DFT results

1. CaLaGaSi (Amm2), Sn substituting for Si, 1 in 7: r²SCAN a 4.132 angstrom, unit-cell parameter b 4.585 angstrom, c 11.19 angstrom, average distance from the impurity site to the 2 nearest atoms 2.753 angstrom, per-atom volume change ΔV/V_0 1.849 %
2. In2GaSe3 (#12): r2SCAN+D3(BJ) a 11.23 angstrom, unit-cell parameter b 3.973 angstrom, c 14.88 angstrom
3. Pb3Zn2S5 (Cm), Sb substituting for S (site 3 of 5), 1 in 15: GGA-PBEsol a 6.874 angstrom, unit-cell parameter b 3.968 angstrom, c 17.82 angstrom, average distance from the impurity site to the 3 nearest atoms 2.946 angstrom, per-atom volume change ΔV/V_0 1.519 %
4. Zr3W3N4 (#5): r²SCAN a 9.143 angstrom, unit-cell parameter b 5.312 angstrom, c 6.074 angstrom, ρ 11.50 g/cm^3, mean distance to the closest neighbouring atom 2.123 angstrom, angle β between the conventional lattice vectors a and c 120.4 degrees
5. HfSnGe2O8 (Pm): r²SCAN a 4.584 angstrom, unit-cell parameter b 3.056 angstrom, c 9.247 angstrom
6. LaPd4Ga (#65), Zn-for-Ga substitution, 1/6 substitution: r²SCAN a 5.604 angstrom, unit-cell parameter b 8.741 angstrom, c 4.444 angstrom, average distance from the impurity site to the 8 nearest atoms 2.625 angstrom, per-atom volume change ΔV/V_0 -0.028 %
7. ScBi3Sb2Te9 (#156): r2SCAN+D3(BJ) a 4.309 angstrom, c 31.20 angstrom
8. Sc2Zr2BiAs (I4mm), Sn substituting for Bi, 1 in 5: r²SCAN a 4.094 angstrom, c 15.75 angstrom, average distance from the impurity site to the 9 nearest atoms 2.989 angstrom, per-atom volume change ΔV/V_0 -0.304 %